{"formula": "InScZnO4", "sg": "R3m, #160", "case": "biaxially strained by +1% in the (0001) plane", "xc": "PET-OMAD-S (machine-learned potential)", "energy relative to the unstrained cell [meV/atom]": 2.362, "mean in-plane stress, positive in tension [GPa]": 2.963}
{"formula": "LuVNO", "sg": "P4/mmm, #123", "xc": "GGA-PBEsol", "formation energy [eV per atom]": -1.86}
{"formula": "Cs2PbCl5Br", "sg": "I4mm, #107", "xc": "GGA-PBEsol", "lowest optical phonon at the zone centre (negative if imaginary) [cm⁻¹]": 36.42}
{"formula": "nickeline (NiAs)", "sg": "P63/mmc, #194", "case": "biaxially strained by -1.5% in the (10-10) plane", "xc": "PET-OMat-S (machine-learned potential)", "lowest optical phonon at the zone centre (negative if imaginary) [cm⁻¹]": 119.3}
{"formula": "BaCaCuZn4Ge3", "sg": "P-4m2, #115", "xc": "PET-OMat-S (machine-learned potential)", "volume [Å³ per atom]": 20.5}
{"formula": "Ba6Zn2HgIn3", "sg": "Immm, #71", "case": "sheared by +4.5% between the [010] and [100] axes", "xc": "r²SCAN", "mean distance to the nearest neighbour [Å]": 3.552, "shortest distance from In to its first shell of neighbours [Å]": 3.561, "longest distance from In to its first shell of neighbours [Å]": 3.705}
{"formula": "Ti3HfC4", "sg": "Cmmm, #65", "xc": "OFR2", "density of states within about 0.2 eV of the Fermi level [states/eV per atom]": 0.143}
{"formula": "KZrTe2", "sg": "R3m, #160", "xc": "TPSS", "remark": "doubtful: it includes the strain energy of another functional's geometry", "formation energy [eV per atom]": -1.00}
{"formula": "HgTl4P4Te", "sg": "R3m", "xc": "LDA", "elastic constant C44 [GPa]": 18.57, "Poisson's ratio (Hill average)": 0.325, "longitudinal speed of sound in a polycrystal [km/s]": 3.328, "transverse speed of sound in a polycrystal [km/s]": 1.696, "elastic Debye temperature [K]": 186.2}
{"formula": "K3ScCo2O6", "sg": "Pnnm, #58", "xc": "PBE+U", "formation energy [eV per atom]": -2.02}
{"formula": "Cd4ZnSeTe4", "sg": "Cm", "xc": "PET-MAD-S 1.6 (machine-learned potential)", "volume [Å³ per atom]": 32.4}
{"formula": "KOsF6", "sg": "R-3, #148", "xc": "HSE", "hole mass (harmonic mean over directions) [m_e]": 5.867, "largest spin moment on one atom [μB]": 2.346, "median energy of the optical transitions [eV]": 12.23}